First-principles data

Task: estimate the DFT-PBEsol result for BaCaHf2O6 (space group Amm2) (remark: doubtful).
Answer: directional harmonic mean hole mass ⟨1/m_h*⟩⁻¹ 1.774 m₀